{"formula": "CuZrGeAs", "sg": "P4/nmm", "case": "Si_{Ge}, x_Si = 25%", "xc": "r2SCAN", "density of states N(E) averaged over approximately EF ± 0.4 eV [states/eV per atom]": 0.192}
{"formula": "CaSrSi₄", "sg": "P3̄m1", "case": "Sc_{Ca}, on 1 of 4 sublattice sites", "xc": "vdW-DF-C09", "density of states N(E) averaged over approximately EF ± 0.4 eV [states/eV per atom]": 0.246}
{"formula": "MgHfTiAg", "sg": "Cmm2", "xc": "HISS+SOC", "density of states N(E) averaged over approximately EF ± 0.4 eV [states/eV per atom]": 0.343}
{"formula": "VB₃", "sg": "C2/m", "case": "Al_{B} (4-fold site), on 1 of 18 sublattice sites", "xc": "r2SCAN+D3(BJ)-ATM", "density of states N(E) averaged over approximately EF ± 0.4 eV [states/eV per atom]": 0.203}